Simulation summary

| Crystal | System | Theory | Remark | Result |
|---|---|---|---|---|
| hydroxylated (101) face of α-cristobalite SiO2 with 4.9 OH nm⁻² present as single silanols | band of the bend of OH bonded to Si (the 2nd highest in wavenumber of 3 such; one mode per cell) at the reacting site after the step Mo(CO)6 → Mo(CO)5* + CO, 1.6 nm² cell | r2SCAN+rVV10 | not checked against measurements; the product may have lower forms | infrared intensity (per cell, field normal to the surface) 13 km/mol |
| amorphous InGaZnO4 | O atom (bonded to 3 In and 1 Ga; 2.72 Å from the defect) at interstitial H (charge -1; as a hydroxyl; nearest metals Zn at 2.5 Å, Ga at 2.6 Å, Ga at 2.6 Å, Zn at 2.7 Å and In at 3.0 Å) | HSE06 on r2SCAN geometries | such values missed their lab check; a learned potential made the glass; it may ionize in a larger cell; metals trap two of the electrons, and in HSE06 such forms are almost never as stable as charge +1; includes a lasting rearrangement of the glass | quadrupole coupling C_Q of ¹⁷O 1.66 MHz |
| cyclo[C(CH2CH3)CH2CH2CHCHCH]* → cyclo[C(CH2CH3)CH2CHCHCHCH]* + H* on Mo(111) | - | rev-vdW-DF2 | - | C-H distance in the transition state (breaking bond) 1.51 Å; magnitude of the transition state's imaginary frequency (rigid slab) 918 cm-1; net Bader charge on the adsorbate in the transition state -1.00 e; zero-point correction to the forward barrier -0.15 eV |
| pristine Ru(0001) | surface Ru atom (bonded to 9 Ru, and to 2 C of the adsorbate; 0.1 Å above the adsorbate-free surface's top heavy atom; one of 2 alike) beside reacted Pt(MeCp)Me3 (split into C2H6Pt (on Ru), C6H7 (on Ru) and CH3 (on Ru)), coverage 0.99 per nm² | PBEsol ΔSCF on r2SCAN+rVV10 geometries | its lab check passed, but had no case like this; other products may be lower | core-level Ru 3d5/2 binding energy (from the Fermi level, calibrated to one measured line) 279.72 eV; core-level Ru 3d5/2 binding-energy shift (relative to the substrate's own line) -0.28 eV |
| m-hafnia | Cu_i center, charge +1 | r2SCAN meta-GGA | - | Bader charge of O (one atom 3.3 Å from the defect's centre) -1.30 e; Bader charge of Hf (one atom 3.3 Å from the defect's centre) 2.67 e |
| silicon (Si) | (S_Si–In_Si) defect complex, charge +1 | r2SCAN meta-GGA | such values missed their lab check; one k-point can split like atoms by about 0.3 eV; the frozen core may make Si's shifts 10 to 20% too large | initial-state Si 2p binding-energy shift from the perfect crystal (mean over 3 atoms 3.0 Å from the defect's centre) 1.31 eV; initial-state Si 2p binding-energy shift from the perfect crystal (mean over 3 atoms 3.2 Å from the defect's centre) -0.15 eV; initial-state Si 2p binding-energy shift from the perfect crystal (mean over 5 atoms 4.0 Å from the defect's centre) 0.42 eV; initial-state Si 2p binding-energy shift from the perfect crystal (mean over 3 atoms 4.9 Å from the defect's centre, the lower in value of 2 sorts there) 0.15 eV; initial-state Si 2p binding-energy shift from the perfect crystal (mean over 3 atoms 4.9 Å from the defect's centre, the higher in value of 2 sorts there) 0.38 eV |
| amorphous InGaZnO_x (In/Ga/Zn molar ratio 10/1/1) | O atom (bonded to 3 In and 1 Ga; 2.35 Å from the defect) at an O vacancy (charge 0; the missing O was bonded to 2 In and 1 Ga; nearest metals In at 1.7 Å, In at 1.8 Å, Ga at 2.2 Å, In at 3.6 Å and Zn at 3.8 Å) | HSE06 on r2SCAN geometries | such values missed their lab check; a learned potential made the glass; it may ionize in a larger cell | quadrupole coupling C_Q of ¹⁷O 2.78 MHz |